Simulation summary

orthorhombic AuSn4(001) on orthorhombic Cu2SnTe3(010) was studied in r2SCAN+rVV10, where its W_sep equals 0.54 J/m2, its shortest nearest-neighbor distance across the interface equals 2.55 Å and its contact potential equals -0.29 eV.